Within PBEsol, orthorhombic Co21NiPt2 [No. 71] (P = 6 GPa) is found to have a DOS within ~0.4 eV of EF of 1.135 states/eV per atom, a spin polarization near the Fermi level of -57.04 % and a maximum local spin moment of 1.733 Bohr magnetons. trigonal HfPt2P2 [No. 164] was studied in PBEsol, where its DOS within ~0.2 eV of EF equals 0.497 states/eV per atom. tetragonal Al4Bi3Sb [No. 107] was studied in HSE06 (remark: doubtful: it relaxed to a cell whose proportions differ from the given one's by over 8%), where its lowest Γ-point phonon frequency excluding acoustic modes (imaginary reported as negative) equals -32.73 cm⁻¹. hexagonal InAlS3 [No. 194] (under biaxial strain of +2% in the (10-10) plane, other dimensions fixed) was studied in PBEsol (remark: doubtful), where its average electronic part of the relative permittivity equals 7.870 and its long-wavelength refractive index n∞ averaged over polarisation directions equals 2.805.